compound & system & functional & remark & shortest H_ads–Zr_surf bond distance [Å] & largest Δd(Pt-C) on adsorption [Å] & largest Δd(C-H) on adsorption [Å] & largest change in C–C bond distance upon adsorption [Å] \\
\hline
Pt(MeCp)Me3 adsorbed on fluorinated monoclinic ZrO2(-111), with 18.0 F per nm² & molecularly adsorbed at 0.75 per nm² & r2SCAN+rVV10 & the surface is metastable, as it has a lower form; a bond of the surface opens & 2.53 & -0.056 & 0.016 & 0.010 \\